DFT results

Compound & Space group & System & Theory & Remark & Result \\
\hline
trigonal TiRe3S4Se4 & P3m1 & - & optB88-vdW & doubtful: it includes the strain energy of another functional's geometry & E_form -0.47 eV per atom \\
monoclinic CuWO3F2 & P2_1/m & at 16 GPa & r2SCAN meta-GGA & - & atomic volume 11.1 Å^3/atom \\